Calculated properties

r2SCAN+rVV10 gives the reaction Ge-O-H* + LaCp3 → Ge-O-La(C5H5)2* + CpH (next cycle's ligand exchange; following O-H* + GeCl4 → O-GeCl3* + HCl and then O-GeCl3* + H2O → O-GeCl2(OH)* + HCl and then O-GeCl2(OH)* + H2O → O-GeCl(OH)2* + HCl and then O-GeCl(OH)2* + H2O → O-Ge(OH)3* + HCl; the grafted Ge is bonded to one O of the surface) on OH-terminated α-cristobalite SiO₂(101) with 4.9 OH nm⁻² as single silanols (1.63 nm² cell) a new La-O bond length in the product of 2.18 angstrom.